Computed values

Within WC, P substituting for O in 2H-CuAlO2 [P63/mmc] (1 in 16) (remark: doubtful: it includes the strain energy of another functional's geometry) is found to have a substitution energy of 7.57 eV.

Within LDA, Al substituting for Ge in Sc8Ge3BiTe4 [R-3m] (1 in 6) (remark: doubtful: it includes the strain energy of another functional's geometry) is found to have a substitution energy of 1.98 eV.

Indium replacing aluminum in U-Ni-Al compound UNi4Al [F-43m] (1 out of 4) was studied in SevenNet-0 (machine-learned potential), where its substitution energy equals 0.50 eV.

Within HSE06, hydrogen replacing oxygen (site 1 of 2) in Mg2O4Si [P-3m1] (1 out of 24) (remark: doubtful: it includes the strain energy of another functional's geometry) is found to have a substitution energy of 7.57 eV.

Tin replacing indium in Li2InGaS4 (lithium indium gallium sulfide) [I-4] (1 out of 4) was studied in r2SCAN, where its substitution energy equals 1.78 eV.

Bismuth replacing phosphorus (4-fold site) in ThCo2P2 (thorium cobalt phosphide) [P4/nmm] (1 out of 12) was studied in SevenNet-0 (machine-learned potential), where its substitution energy equals 3.24 eV.

Within r2SCAN, lead replacing aluminum in La-Y-Al compound LaYAl2 [Fm-3m] (1 out of 16) (remark: doubtful) is found to have a substitution energy of -0.20 eV.

Within SevenNet-0 (machine-learned potential), antimony replacing selenium (site 2 of 2) in S3Se2Te3Zn8 [Pm] (1 out of 4) is found to have a substitution energy of 1.54 eV.